Within DFT-LDA, Sn3WO8 (P2) is found to have a calculated band gap of 0.56 eV.
Within HSE06@PBE, ordered ZrSi0.5Ge0.5O4 (Pmmm) (under biaxial strain of -1% in the (010) plane) is found to have a calculated band gap of 3.47 eV.